Simulation summary

formula & space group & method & energy of mixing from Cs2CaZn2S4 and Cs2CaZn2Se4 in the C2/m structure [meV/atom] \\
\hline
Cs₂CaZn₂Se₃S & Cm & vdW-DF-C09 & 4.307 \\